{"formula": "Ta₄Si₃O₁₆", "sg": "I4̄3m, #217", "case": "ion: H, by: interstitial, directions: 3", "xc": "r2SCAN (on a learned potential's structures, which DFT didn't relax again where its forces were small, with any size correction from that potential's own relaxations)", "hydrogen interstitial migration energy for three-dimensional diffusion [eV]": 0.45}
{"formula": "LuY12Mg45", "sg": "R3m", "xc": "r2SCAN", "bulk modulus K [GPa]": 43}
{"formula": "KNaSr2Ir6Si6", "sg": "P4mm", "xc": "r2SCAN+rVV10", "surface energy weighted by Wulff facet area fractions [J m⁻²]": 0.57, "percentage of total facet area from the dominant form in the equilibrium morphology [%]": 76, "flatness of the crystal's equilibrium form": 6.21, "elongation of the Wulff shape": 1, "Wulff shape sphericity Ψ": 0.56, "formation energy of a 5 nm nanoparticle [eV per atom]": -0.622}
{"formula": "GeAs2Se4", "sg": "P42/m", "case": "(111) surface", "xc": "r2SCAN+rVV10", "E_surf [J m⁻²]": 0.4}
{"formula": "Co5Rh16Ge7", "sg": "P4/mmm", "xc": "r2SCAN", "G [GPa]": 80, "Young's modulus (Y) [GPa]": 212}
{"formula": "TiCs₃F₇", "sg": "P4/mbm, #127", "xc": "r2SCAN+rVV10", "bulk modulus K [GPa]": 30}
{"formula": "Sn₃Lu₄O₁₂", "sg": "P1̄, #2", "case": "carriers: electrons", "xc": "HSE06 with spin-orbit coupling where it matters, at 300 K", "density of states effective mass for electrons mde with the HSE06 hybrid functional [m0]": 0.38}
{"formula": "rocksalt RbF", "sg": "Fm3̄m, #225", "xc": "r2SCAN+rVV10", "heat of formation [eV per atom]": -2.9, "expt.": "formation enthalpy -131 kcal/mol (rock salt)"}
{"formula": "MgZnSi2N4", "sg": "Pc", "xc": "HSE06", "calculated Eg (direct) [eV]": 5.50}
{"formula": "La3Sb2Se3", "sg": "P4/nmm", "xc": "PBEsol", "bulk modulus K [GPa]": 66}
{"formula": "GaAs3O9", "sg": "P21/c", "case": "(011) surface", "xc": "r2SCAN", "E_surf [J m⁻²]": 0.6}
{"formula": "YLa₂CsTe₄", "sg": "R3̄m, #166", "xc": "r2SCAN+rVV10", "magnetic moment [μ_B/atom]": 0.0}